HISS gives a vacant O site near the interface of SiO2 on 4H-SiC (0001) and (000-1) (5.3 Å into the amorphous SiO2 from interface 2, the C face, (000-1), of 4H-SiC against SiO2, at a site bonded to 2 Si) (remark: one site in one model; shallow levels aren't counted) a stable charge with the Fermi level at the VBM of 4H-SiC of 2 e and a stable charge with the Fermi level at the CBM of 4H-SiC of 0.00 e.
PBEsol gives F(i) diffusion in MnP-type nickel monosilicide [Pnma] (path: the lowest for long-range travel along one line) (remark: not checked against measurements) a migration barrier of 0.46 eV.
transition-state theory on optB88-vdW//r2SCAN+rVV10 predicts that the reaction [S]* + Mo(C6H6)2 → [S]Mo(C6H6)* + C6H6 at a full inhibitor layer of butanethiol (bound by BuSH → C4H9* + S* + ½ H2; 2.7 per nm²) on bare (110) face of tungsten (1.48 nm² cell, gas at 10 Pa) (remark: not checked against measurements; a structure isn't fully relaxed; an unconfirmed saddle; with estimated vibrations) has a log10 of the net rate per site in s⁻¹, ignoring competing reactions (150 °C) of -15.1, a log10 of the net rate per site in s⁻¹, ignoring competing reactions (250 °C) of -12.3 and a log10 of the net rate per site in s⁻¹, ignoring competing reactions (350 °C) of -10.4.
HSE06 on r2SCAN+rVV10 geometries predicts that gadolinium-doped GaN, hexagonal BN-like polymorph with planarity enforced, 8.33% cation-site doping (clamped to the wurtzite phase's (0001) plane at -2% biaxial strain, one quasi-random Ga44Gd4N48 cell) (remark: not checked against measurements) has an energy relative to the wurtzite film of 575.9 meV per formula unit.
ωB97M-V//ωB97X-D3(BJ) gives the gas-phase dissociation CH2FCH2⁺ (rearranged) → CH2F + CH2⁺ (parent molecule: 2-fluoroethyl radical) (remark: not checked against measurements) a dissociation energy at 0 K of 6.99 eV.
HSE06-D3(BJ)//r2SCAN+rVV10 gives MoO2Cl2 adsorbed on a full inhibitor layer of aniline (bound by aniline → C6H6N* + H*; 1.4 per nm²) on dehydrated a-SiO2 (1.4 free OH nm⁻², strained and exposed Si) (1.45 nm² cell) (remark: not checked against measurements; one patch of a glass that a learned potential made; the slab has a lower form) a molecular adsorption energy (negative if bound) of -0.82 eV.
rev-vdW-DF2 gives O/RhSi(011) with Si termination (MnP-type, b < a < c setting) (1.58 nm² cell) a work function (0.6 per nm²) of 5.10 eV and a mean Bader charge per adsorbate (0.6 per nm²) of -1.29 e.
RPBE on rescaled PBEsol geometries gives the [1-11]-oriented step edge on the (110) face of NiAl (nickel monoaluminide) [Pm-3m] (unreconstructed, one layer high, from the vicinal (4 3 -1) surface with terraces 8.2 Å wide) (remark: the same calculation in r2SCAN+rVV10 missed its lab check) a step formation energy per period of 589 meV and a step formation energy per length of 116.6 meV/Å.
r2SCAN+rVV10 predicts that the reaction Al-O + NH3 → Al-NH2 + H-O of one molecule with one Al-O bond in non-crystalline HfAl2O5 (at one 1.83 Å bond picked for a low transition state and for a low product, with the attacked Al bonded to 4 O, and the leaving O to 2 Al and 1 Hf at angles of 109° and 132° to the bond, with the molecule beside it, before it reacts) (remark: a learned potential made the glass; other bonds change too) has a Bader charge of the attacked Al of 2.49 e, a Bader charge of the leaving O of -1.56 e, a Bader charge of the molecule's N of -1.42 e and a Bader charge of the transferred H of 0.47 e.
PBEsol gives monoclinic (P21/c) ZrO2 with Lu on 6.25% of the cation sites and compensating vacancies on 1.56% of the O sites (clamped to the polar phase's (001) plane at -2% biaxial strain, in its own lowest orientation, one quasi-random Zr30Lu2O63 cell) (remark: not checked against measurements) a mean static permittivity (at fixed strain) of 19.2, a static permittivity normal to the film (at fixed strain, with its long axis along the film's normal and its twofold axis in the film's plane) of 16.4, a mean optical permittivity of 5.26, a lowest principal static permittivity (at fixed strain) of 16.2, a middle principal static permittivity (at fixed strain) of 20.1 and a highest principal static permittivity (at fixed strain) of 21.2.
HSE06 on r2SCAN geometries predicts that an O atom (bonded to 2 In and 1 Ga; 3.17 Å from the defect) at an O vacancy (charge +2; the missing O was bonded to 1 In and 3 Zn; nearest metals Zn at 1.8 Å, Zn at 2.7 Å, In at 3.1 Å, Zn at 3.5 Å and Ga at 3.6 Å) in amorphous In-Ga-Zn-O (In:Ga:Zn = 2:1:2) (remark: such values missed their lab check; a learned potential made the glass; includes a lasting rearrangement of the glass) has a quadrupole coupling C_Q of ¹⁷O of 4.40 MHz.
PBE0-D3(BJ)//ωB97X-D3(BJ) predicts that electron ionization of gaseous InBr with loss of a neutral bromine atom to leave In⁺ + 2e⁻ (remark: not checked against measurements) has a thermochemical threshold energy at 0 K of 9.68 eV.
r2SCAN+rVV10 predicts that one Ti adatom on free-standing monolayer h-BN with a four-atom hole (one N and its three neighbours) whose 6 rim atoms each carry one H (remark: not checked against measurements) has a barrier to pass through the sheet from where it lands of 1.06 eV.
r2SCAN with semicore states predicts that an O atom (bonded to 2 In and 1 Ga at 1.84 to 2.21 Å) (the lower in coupling of 2 such) in a-InGaO (In:Ga = 1:2) (defect-free, quenched sample 2) (remark: such values missed their lab check; a learned potential made the glass) has a quadrupole coupling C_Q of ¹⁷O of 4.67 MHz.
HSE06 gives a Ru dopant on a Ga site (Ru(Ga)) in GaP (gallium monophosphide) (net spin 0 μB at charge +1 and 1 μB at charge 0) (remark: such values missed their lab check) a relaxation energy (charge +1, from the geometry of charge 0) of 0.20 eV, a Huang Rhys factor (charge +1, from the geometry of charge 0) of 10, an effective phonon energy (charge +1, along the +1/0 configuration coordinate) of 18 meV, a relaxation energy (charge 0, from the geometry of charge +1) of 0.21 eV, a Huang Rhys factor (charge 0, from the geometry of charge +1) of 10 and an effective phonon energy (charge 0, along the +1/0 configuration coordinate) of 19 meV.
r2SCAN+rVV10 gives a free-standing (110)-cut membrane of rutile-structured TiO2 (P42/mnm) comprising 4 cationic layers (in-plane lattice relaxed, with areas as cut, bare) (remark: not checked against measurements; these methods wrongly put other TiO2 phases below rutile) an energy relative to the bulk rutile (P42/mnm) phase of 245.1 meV per cation.
LAK ΔSCF on r2SCAN geometries gives an O atom (neighbours Ga at 1.91 Å (which has 4 O), In at 2.20 Å (4 O), In at 2.22 Å (6 O), In at 2.25 Å (5 O); 2.92 Å from the defect) at an O vacancy holding two H (charge 0; as two H on metals; the missing O was bonded to 3 Ga; nearest metals Ga at 1.6 Å, Ga at 2.1 Å, Ga at 2.8 Å, Ga at 2.9 Å and Zn at 3.3 Å) in amorphous InGaZnO4 cooled from the melt at 3 K/ps (remark: not checked against measurements; a learned potential made the glass; includes a lasting rearrangement of the glass) a core-level O 1s binding-energy shift (relative to its element's mean in the defect-free film) of 0.22 eV.
transition-state theory on r2SCAN+rVV10 predicts that the reaction Ge2H6(g) → Ge2H5* + H* (dissociative adsorption) at the two atoms of one dimer (bare Si and bare Si) on clean (001) surface of silicon with 2×1 periodicity (2.36 nm² cell) (remark: this method missed its lab check on barriers) has a log10 of the rate of crossing the barrier in s⁻¹ (from the gas at 1 Torr, per free site, 400 °C) of 3.9, a log10 of the rate of crossing the barrier in s⁻¹ (from the gas at 1 Torr, per free site, 600 °C) of 3.3, a log10 of the rate of crossing the barrier in s⁻¹ (from the gas at 1 Torr, per free site, 800 °C) of 3.0, a log10 of the rate of crossing the barrier in s⁻¹ (from the gas at 1 Torr, per free site, 1000 °C) of 2.8, a log10 of the rate constant of crossing the barrier in s⁻¹ (from the adsorbed state, 400 °C) of 10.1 and a log10 of the rate constant of crossing the barrier in s⁻¹ (from the adsorbed state, 600 °C) of 10.5.
ωB97M-V/SMD//B3LYP-D4 with no outer waters gives the aqueous equilibrium [VO2(H2O)4]⁺ + C6H6O2 ⇌ [VO(C6H5O2)(OH)(H2O)2]⁺ + 2 H2O (ligand, in any protonation state: catecholate) (remark: not checked against measurements, and ωB97M-V/SMD's mean absolute error on binding constants is 8.1 log units) a log10 of the equilibrium constant at 25 °C of 0.5 and a standard Gibbs energy of reaction at 25 °C of -2.7 kJ/mol.
r2SCAN+rVV10//rev-vdW-DF2 gives MoO2(a) → MoO(a) + O(a) on the Mo(110) facet (remark: the same calculation in rev-vdW-DF2 missed its lab check; the saddle has no imaginary mode on a rigid slab; an earlier saddle may be higher) an activation barrier from the adsorbed reactant of 0.17 eV.
r2SCAN+rVV10 gives a RuAl(001)/BaTiO3(001)/RuAl(001) capacitor (P4mm film, Ru-terminated electrodes) under short-circuit boundary conditions (17 cation planes thick, ending in TiO2, CsCl-type RuAl strained to fit the film, abrupt single-domain model, planes counted from the interface that the polarization points away from) (remark: not checked against measurements; the electrode is strained by up to 5.9%) an out-of-plane polar cation-anion offset in cation plane 1 of 0.05 Å, an out-of-plane polar cation-anion offset in cation plane 2 of 0.09 Å, an out-of-plane polar cation-anion offset in cation plane 3 of 0.10 Å, an out-of-plane polar cation-anion offset in cation plane 4 of 0.09 Å, an out-of-plane polar cation-anion offset in cation plane 5 of 0.10 Å and an out-of-plane polar cation-anion offset in cation plane 6 of 0.09 Å.
rev-vdW-DF2//r2SCAN+rVV10 predicts that the etch step (*Ge)(*GeH)(*Si)Si(OH) + H2O(g) + H2O(g) → (*Ge)(*GeH)Si(OH)2 + *SiH + H2O(g) (H2O breaking the Si-Si back bond, with a second H2O as the proton's relay) on Si0.5Ge0.5(100), with OH on each dimer's Si and H on its Ge, on alternate sides of the row (at the Si that starts bonded to O at 1.66, Si at 2.36, Ge at 2.40 and Ge at 2.47 Å, whose 2.36 Å bond breaks, 1.22 nm² cell) (remark: not checked against measurements; one random arrangement of the alloy) has a co-adsorption energy of both molecules before reaction (negative if bound) of -1.31 eV, a reaction energy (from the separated reactants to the separated products) of -0.48 eV, a reaction energy (from the separated reactants to the separated products, at the best site found) of -0.58 eV, a reaction energy (from the separated reactants to the adsorbed products, before desorption) of -0.98 eV and a desorption energy of the gaseous product of 0.50 eV.
r2SCAN with semicore states predicts that an In atom (bonded to 6 O at 2.09 to 2.39 Å) in a-InGaO (In:Ga = 1:5) (defect-free, quenched sample 2) (remark: such values missed their lab check, which had only other elements; a learned potential made the glass) has a quadrupole coupling C_Q of ¹¹⁵In of 251 MHz.
DD-PBE0 on r2SCAN geometries gives one excess Al atom in amorphous Si-rich silicon nitride (SiN) hydrogenated to 13 at.% H (charge +3, Fermi level at mid-gap, mean over cells' lowest sites) (remark: not checked against measurements; the glass is a bond-switching model) a solution energy (against a free Al atom) of 0.06 eV.